Computed values

Compound	Symmetry	Method	RbKAgP–RbKAgAs mixing energy (P21/m endmembers as reference) [meV atom⁻¹]
Rb2K2Ag2AsP	Pm	PET-OMAD-S+D3(BJ) (machine-learned potential)	1.114
Rb4K4Ag4As3P	Cm	DFT (PBEsol)	0.575